We ran LDA on Ti₄Pt₄SiGe₃ (space group P4̄3m) and found that its formation enthalpy is -0.92 eV/atom.
When MgCdZn₂Se₄ (space group Amm2) is calculated with r2SCAN+D3(BJ), the lowest zone-center optical phonon frequency (negative if imaginary) is 41.87 cm⁻¹, the average high-frequency dielectric constant is 5.817 and the polarization-averaged long-wavelength refractive index is 2.412.
When Hf₂PtSe₃Te₃ (space group Cm) is calculated with r2SCAN+D3(BJ), the unit-cell parameter a is 14.56 Å, the length of lattice vector b is 3.870 Å, the cell parameter along the c axis is 8.971 Å, the density ρ is 8.060 g cm⁻³, the avg. NN distance rNN is 2.651 Å and the angle β between the conventional lattice vectors a and c is 107.3 deg.
We ran PBEsol on In4Bi3P (space group P-43m) and found that its polycrystalline shear wave velocity is 1.502 km/s and its Debye temperature ΘD from the average sound velocity is 154.3 K.
We ran LDA on InAl₃Sb₄ (space group P3m1) and found that its lowest zone-center optical phonon frequency (negative if imaginary) is 33.09 cm⁻¹.
When alpha-Sr₂VO₄ (space group I4/mmm) is calculated with LDA, the density of states N(E) averaged over approximately EF ± 0.2 eV is 0.337 states/eV per atom, the electron spin polarization in an energy window around EF is 77.18 % and the largest atomic spin magnetic moment is 0.709 μ_B.
We ran r2SCAN+D3(BJ) on HfSnS2Se2 (space group Cm) and found that its lowest zone-center optical phonon frequency (negative if imaginary) is 51.14 cm⁻¹.
We ran PBEsol on Zr₂TaN₃ (space group Immm) and found that its volume is 11.3 Å³/atom.
When InSnSb (space group P63mc) (-2.4% uniaxial strain along [0001]) is calculated with mBEEF (remark: doubtful), the density of states N(E) averaged over approximately EF ± 0.2 eV is 0.392 states/eV per atom.
When InGa₅AlP₇ (space group R3m) is calculated with GFN1-xTB (tight binding), the volume is 22.6 Å³/atom.
We ran r2SCAN+SOC on ZnSc₂Au (space group Fm3̄m) and found that its density of states N(E) averaged over approximately EF ± 0.2 eV is 0.585 states/eV per atom and its average band velocity magnitude at EF is 4.611 10⁵ m/s.
When PtNi₂Ge₃ (space group P4/mmm) is calculated with r2SCAN+rVV10, the formation enthalpy is 0.01 eV/atom.